Simulation summary

According to a dielectric-dependent hybrid with spin–orbit coupling, β-Al0.5In0.5GaO3/β-In0.5Ga1.5O3 on β-Al0.5In0.5GaO3(−201) has an electron barrier from the first layer into the second of -0.265 eV, a calculated first layer's gap of 4.69 eV and a calculated second layer's gap of 4.51 eV. At the r2SCAN+rVV10 level, rhombohedral Zr$_{2}$B [No. 166] shows a work of adhesion to Mg(0001) by r2SCAN+rVV10 of 2.72 J/m² and a wetting ratio with Mg(0001) by r2SCAN+rVV10 of 1.922. At the r2SCAN+rVV10 level, the K$_{3}$As (0001)/CuGaSe$_{2}$ (103) interface, lattice match 2 shows a work of separation of 0.952 J/m², a shortest distance across of 2.21 Å and an interface dipole of -2.64 eV. At the HSE06 with spin–orbit coupling level, the SiGe (Ge content 90.625%)/Hg$_{0.3125}$Zn$_{0.6875}$S$_{0.375}$Se$_{0.625}$ interface on a (110) Ge substrate shows a hole barrier from the first layer into the second of 1.27 eV, a calculated first layer's gap of 0.749 eV and a calculated second layer's gap of 1.54 eV. According to r²SCAN, tetragonal Rh$_{3}$Ir$_{5}$ [No. 123] has an energy of formation of -0.02 eV per atom. According to r2SCAN+rVV10, the TiSb$_{2}$ (101)/Cu (111) interface has a work of separation of 2.13 J/m², a shortest distance across of 2.45 Å and a contact potential of -0.598 eV. At the r2SCAN+rVV10 level, a Pt (111)/BaWO$_{4}$ (001) (scheelite structure) stack shows a spacing of 2.26 Å. According to r2SCAN+rVV10 with HSE06 band edges, RbHoS$_{2}$ (0001) contacted by Ta$_{2}$Se (001) (remark: this method failed a lab check: a barrier's change between two metals on one substrate; 4f levels left out) has an electron barrier of 2.88 eV and a hole barrier of 0.275 eV. According to r²SCAN, Hg in Al at 650 K has a free energy of segregation to grain boundaries of -0.409 eV, a segregation energy at the deepest site of -0.595 eV and a volume added per dissolved atom of 7.31 Å³. According to r2SCAN+rVV10, the Pd$_{3}$P$_{2}$S$_{8}$ (0001)/SrZnO$_{2}$ (100) interface, lattice match 2 has a work of separation of 0.242 J/m², a shortest distance across of 2.72 Å and an interface dipole of 0.697 eV. At the r2SCAN+rVV10 level, BiCuOTe [P4/nmm] shows a density of 8.99 g/cm³, an energy above competing phases of 23 meV/atom and a cohesive energy of 3.65 eV/atom. According to r2SCAN+rVV10 with HSE06 band edges, the ZrSiO$_{4}$ (100)/Gd$_{3}$BiO$_{3}$ (001) interface (remark: 4f levels left out) has a valence offset (film less substrate) of -5.81 eV and a conduction offset (film less substrate) of 0.0584 eV. At the r2SCAN+rVV10 with HSE06 band edges level, the Sc$_{4}$C$_{3}$ (100)/LiCl (100) interface shows a valence offset (film less substrate) of 4.92 eV and a conduction offset (film less substrate) of -2.01 eV. According to r2SCAN+rVV10, Pm-3m MgPd(110) on F-43m GaSb(110) has a shortest distance across of 2.66 Å and an interface dipole of -0.176 eV. At the r2SCAN+rVV10 with HSE06 band edges level, the CsCl (110)/tetragonal GeO$_{2}$ (110) interface shows a valence offset (film less substrate) of 0.620 eV and a conduction offset (film less substrate) of 3.46 eV. At the r2SCAN+rVV10 level, the NbPd$_{3}$ (001)/Cu$_{3}$NbSe$_{4}$ (100) interface shows a shortest distance across of 2.57 Å and an interface dipole of -0.0595 eV. At the r2SCAN+rVV10 level, Fm-3m Pt(110) on R-3c LaCuO3(10-14) shows a work of separation of 2.44 J/m², a shortest distance across of 1.95 Å and a contact potential of -0.479 eV. According to r2SCAN+rVV10 with HSE06 band edges, the Sr$_{3}$GeO (100)/Ho$_{2}$O$_{3}$ (110) interface (remark: 4f levels left out) has a valence offset (film less substrate) of 4.16 eV and a conduction offset (film less substrate) of -0.719 eV. According to r2SCAN+rVV10, the Mo$_{2}$GaC (0001)/Si$_{3}$Ge (112) [diamond structure (110)] interface (remark: this method failed a lab check: work of separation) has a work of separation of 4.22 J/m². At the r2SCAN+rVV10 with HSE06 band edges level, a SnS$_{2}$/ZrNBr van der Waals heterostructure (remark: this method failed a lab check: barrier for holes) shows a hole barrier from the lower sheet into the upper of 0.383 eV. At the r2SCAN+rVV10 level, the Cu (100)/InGaN$_{2}$ (100) [wurtzite (11-20)] interface (remark: this method failed a lab check: work of separation) shows a work of separation of 2.07 J/m². At the r2SCAN+rVV10 level, the Mg (0001)/cubic La (111) interface, lattice match 3 shows a work of separation of 1.56 J/m², a shortest distance across of 3.32 Å and a contact potential of 0.488 eV. According to r2SCAN+rVV10, the Bi$_{2}$Sn$_{2}$O$_{7}$ (110)/cubic LaAlO$_{3}$ (110) interface has a work of separation of 1.25 J/m², a shortest distance across of 1.87 Å and an interface dipole of -0.889 eV. At the r²SCAN level, a W contact on BP (001) shows an interface energy of 1.46 J/m². According to r²SCAN, orthorhombic Zn$_{2}$PN$_{3}$ [No. 36] has an energy of formation of -0.55 eV per atom. At the r2SCAN+rVV10 level, the Bi$_{3}$Se$_{4}$ (0001)/Cu (100) interface, lattice match 3 shows a work of separation of 1.52 J/m², a shortest distance across of 2.32 Å and a contact potential of -0.0300 eV. At the dielectric-dependent PBE0 level, a-AlNdO$_{3}$/GaN (remark: a learned potential made the glass; 4f levels left out) shows a calculated insulator gap of 6.09 eV. At the r2SCAN+rVV10 with HSE06 band edges level, Pna21 ZnCl2(010) on P-31m BaSb2O6(11-20) shows a valence offset (film less substrate) of 0.443 eV and a conduction offset (film less substrate) of 1.15 eV. According to r2SCAN+rVV10 with HSE06 band edges, SnSb2Te4 on HfNBr (remark: this method failed a lab check: barrier for holes) has a hole barrier from the lower sheet into the upper of -2.05 eV. According to r2SCAN+rVV10 with HSE06 band edges, R-3m Sb2Te3(0001) on P43212 SiO2(100) has a valence offset (film less substrate) of 3.66 eV and a conduction offset (film less substrate) of -3.72 eV. At the r2SCAN+rVV10 with HSE06 band edges level, the ZnGa$_{2}$Se$_{4}$ (001)/AlInN$_{2}$ (100) [wurtzite (11-20)] interface, lattice match 2 shows a valence offset (film less substrate) of 0.0535 eV and a conduction offset (film less substrate) of -0.0334 eV. At the r2SCAN+rVV10 level, the IrSi (011)/MgB$_{7}$ (011) interface shows a shortest distance across of 1.96 Å and an interface dipole of -0.0940 eV.